Simulation summary

| crystal | case | theory | remark | result |
|---|---|---|---|---|
| amorphous 1:1:2 indium-gallium-zinc oxide | Zn atom (bonded to 4 O; 2.40 Å from the defect) at an O vacancy (charge +2; the missing O was bonded to 1 In, 1 Ga and 2 Zn; nearest metals Zn at 2.4 Å, Zn at 2.4 Å, Ga at 2.6 Å, Zn at 3.3 Å and Ga at 3.4 Å) | HSE06 on r2SCAN geometries | such values missed their lab check; a learned potential made the glass; includes a lasting rearrangement of the glass | quadrupole coupling C_Q of ⁶⁷Zn 30.6 MHz |
| nitrided SiO2 on the polar faces of 4H-SiC | C dangling bond (backed by three Si, a C adatom over a second-layer C) (charge 0; spin moment 1 μB; 0.4 Å into the amorphous SiO2 from the interface at the Si face (0001) of 4H-SiC; nearest its centre are C at 0.0 Å, Si at 2.0 Å and Si at 2.0 Å) in a stack | PBEsol on HSE06 geometries | atoms' shifts narrowly missed their lab check; one small model of the interface | initial-state Si 2p binding-energy shift caused by the defect (one atom 3.6 Å from the defect's centre) -0.03 eV; initial-state N 1s binding-energy shift caused by the defect (one atom 3.7 Å from the defect's centre) -0.04 eV; initial-state O 1s binding-energy shift caused by the defect (one atom 3.7 Å from the defect's centre) -0.01 eV; initial-state Si 2p binding-energy shift caused by the defect (mean over 2 atoms 3.7 Å from the defect's centre) 0.01 eV |